Simulation summary

| Crystal | Functional | Remark | Thermochemical threshold energy at 0 K [eV] |
|---|---|---|---|
| electron-induced heterolysis Pt(CO)2(PF3) → Pt(CO)2⁺ + PF3⁻ in the gas phase | PBE0-D3(BJ)//ωB97X-D3(BJ) | not checked against measurements | 10.34 |
| gas-phase negative ion formation via e⁻ + Co(O)H → CoH + O⁻ | ωB97M-V//ωB97X-D3(BJ) | not checked against measurements; unsure, as CCSD(T) disagrees | 2.18 |
| gas-phase ion-pair dissociation e⁻ + CHFBr → CHBr⁺ + F⁻ + e⁻ | ωB97M-V//ωB97X-D3(BJ) | not checked against measurements | 10.47 |
| gas-phase ion-pair formation e⁻ + TiEtCl3 → TiEtCl2⁺ + Cl⁻ + e⁻ | r2SCAN-D4//ωB97X-D3(BJ) | not checked against measurements | 8.28 |
| GeF2Cl⁻ + F dissociation channel of electron attachment to an isolated GeF3Cl molecule | r2SCAN-D4//ωB97X-D3(BJ) | not checked against measurements | 1.46 |
| the gas-phase dissociative electron attachment e⁻ + Li(MeCp) → Li + MeCp⁻ | PBE0-D3(BJ)//ωB97X-D3(BJ) | not checked against measurements | 1.80 |
| the gas-phase dissociative ionization e⁻ + SiH2(SiMe3) → SiH(SiMe3)⁺ + H + 2 e⁻ | PBE0-D3(BJ)//ωB97X-D3(BJ) | not checked against measurements | 10.41 |
| the gas-phase dissociative electron attachment e⁻ + InCl3(NH3) → InCl2(NH3)⁻ + Cl | B2GP-PLYP-D3(BJ)//ωB97X-D3(BJ) | not checked against measurements | 1.22 |